According to r2SCAN meta-GGA, Y4Si5Ge3 (C2) has a D_calc of 4.907 g/cm^3, a mean nearest-neighbour (NN) spacing of 2.601 Å, a lattice parameter a of 5.614 Å, a unit-cell edge length b of 15.34 Å, a lattice parameter c of 5.613 Å and a lattice angle β of the conventional cell of 91.32 °. According to GW (G₀W₀@r2SCAN), C₂H₁₂F₆N₆Ti (No. 12) (-1.2% biaxial strain in the (001) plane) has a calculated minimum direct energy gap of 6.996 eV.